Calculations on the reaction La-O + HF → La-F + H-O of one molecule with one La-O bond in amorphous La2Si2O7 network (single representative site, r(La–O) = 2.51 Å, 7 O on the attacked La, 1 Si + 2 La on the leaving O, angles to the bond 97°/136°) with r2SCAN+rVV10 (remark: this method missed its lab check on reaction energies; a learned potential made the glass; other bonds change too; the search is unsure in glasses with a metal; the molecule falls apart with no barrier) yield a free energy of reaction (each gas at 1 bar, 25 °C) of -0.35 eV, a free energy of reaction (each gas at 1 bar, 400 °C) of 0.23 eV and a free energy of reaction (each gas at 1 bar, 900 °C) of 0.98 eV.
Calculations on the reaction Hf-O + HF → Hf-F + H-O of one molecule with one Hf-O bond in amorphous HfO2 network (one bond selected for low TS and product energies, r = 1.92 Å, CN(attacked Hf) = 7 O, CN(leaving O) = 2 Hf, angle at the leaving atom 113°) with r2SCAN+rVV10 (remark: this method missed its lab check on reaction energies; a learned potential made the glass; other bonds change too; the search is unsure in glasses with a metal; the molecule falls apart with no barrier; the attacked bond doesn't fully break) yield a free energy of reaction (each gas at 1 bar, 25 °C) of -1.21 eV, a free energy of reaction (each gas at 1 bar, 400 °C) of -0.64 eV and a free energy of reaction (each gas at 1 bar, 900 °C) of 0.10 eV.
Calculations on the reaction Si-O + H2 → Si-H + H-O of one molecule with one Si-O bond in P-doped amorphous SiO2 (PSG) with eight Si atoms for every P atom (simulation cell Si32P4O74) (for one 1.63 Å Si–O bond chosen for its low-energy transition state, attacked Si coordinated by 4 O, leaving O by 2 Si, Si–O–Si angle 132°) with r2SCAN+rVV10 (remark: this method missed its lab check on reaction energies; the glass is a bond-switching model) yield a free energy of reaction (each gas at 1 bar, 25 °C) of 1.33 eV, a free energy of reaction (each gas at 1 bar, 400 °C) of 1.78 eV and a free energy of reaction (each gas at 1 bar, 900 °C) of 2.37 eV.
Calculations on the reaction Si-H + CH3OH → Si-OCH3 + H2 of one molecule with one Si-H bond in Si44N62H26 model of a-SiN:H with 20% hydrogen content (one 1.47 Å bond sampled as typical, leaving H initially bonded to 1 Si, attacked Si lying 1.47 Å from its H neighbour and 1.69, 1.70 and 1.71 Å from its three N neighbours) with r2SCAN+rVV10 (remark: this method missed its lab check on reaction energies; the glass is a bond-switching model) yield a free energy of reaction (each gas at 1 bar, with the by-product removed to the gas, 25 °C) of -0.41 eV, a free energy of reaction (each gas at 1 bar, with the by-product removed to the gas, 400 °C) of -0.16 eV and a free energy of reaction (each gas at 1 bar, with the by-product removed to the gas, 900 °C) of 0.11 eV.